First-principles data

crystal & symmetry & theory & G [GPa] & Young's modulus of elasticity [GPa] \\
\hline
ZrHf$_2$Si$_2$ & Pmc2$_1$ & r²SCAN & 103 & 250 \\
Ag$_{2}$BeGeSe$_{4}$ & I-4, no. 82 & r²SCAN & 18 & 50 \\